DFT results

Task: estimate the HSE06+SOC result for Sr5Ca3Si4 [Pm, No. 6].
Answer: undoped electrical conductivity over relaxation time along the best-conducting direction at 600 K 0.0037 ×10¹⁸ per Ω m s, undoped electrical conductivity over relaxation time along the best-conducting direction at 900 K 0.10 ×10¹⁸ per Ω m s, undoped electrical conductivity over relaxation time along the second principal axis at 600 K 0.0016 ×10¹⁸ per Ω m s, undoped electrical conductivity over relaxation time along the second principal axis at 900 K 0.038 ×10¹⁸ per Ω m s, smallest principal value of intrinsic σ/τ at 600 K 0.00084 ×10¹⁸ per Ω m s and smallest principal value of intrinsic σ/τ at 900 K 0.026 ×10¹⁸ per Ω m s

Task: estimate the r2SCAN meta-GGA result for layered antiperovskite Li7O2Br3 [I4/mmm] (at 300 K).
Answer: lattice thermal conductivity 2.3 W m-1 K-1, isotopically pure κ_ph 2.3 W m-1 K-1, lattice thermal conductivity κ_L for 100 nm grains 2.0 W m-1 K-1, lattice thermal diffusivity 0.92 mm²/s, ρc_v 2.51 MJ/(m³ K) and heat-capacity-weighted mean anharmonic linewidth relative to frequency (%) 6.7

Q: What does r2SCAN meta-GGA give for InAlN2 [Pmc21]?
A: The largest longitudinal component of the piezoelectric stress tensor in any direction is 1.17 C/m2, the maximum longitudinal piezoelectric strain coefficient is 5.2 pC/N, the max. shear d coefficient is 7.5 pC/N, the magnitude of the hydrostatic piezoelectric coefficient d_h is 0.1 pC/N, the maximum longitudinal piezoelectric voltage coefficient is 49.1 mV m/N and the highest thickness coupling coefficient k_t² is 4.1 %.

Q: What does r2SCAN meta-GGA give for BaMg2Al2N4 [Cm]?
A: The F_vib(50 K) is 75 meV per atom, the F_vib(100 K) is 74 meV per atom, the F_vib(200 K) is 67 meV per atom, the F_vib(298 K) is 53 meV per atom, the F_vib(600 K) is -22 meV per atom and the F_vib(1000 K) is -176 meV per atom.